DFT results

Within r2SCAN meta-GGA, a (101̄1) slab of SmAu₃Al₇ in R3̄c, rhombohedral (AuAl termination above Sm) is found to have an E_vac − EF of 3.89 eV.